Computed values

formula & space group & system & theory & remark & result \\
\hline
Cs4Mg3H10 & No. 64 & Al substitutional on Mg, Wyckoff position 4a (0, 0, 0) & DD-RSH-CAM & further charges may be stable & E(+1/0) - E_VBM 4.86 eV; donor ionization energy (+1/0) 0.79 eV; acceptor ionization energy (0/−1) 5.19 eV; E_CBM - E(0/−1) 0.46 eV \\
monoclinic zirconia & - & La substitutional on Zr complexed with a Ga substitutional on Zr & DFT-HSE06 & the host may rearrange around Ga_Zr–La_Zr(0) & E(0/−2) - E_VBM 1.60 eV; E_CBM - E(0/−2) 3.60 eV \\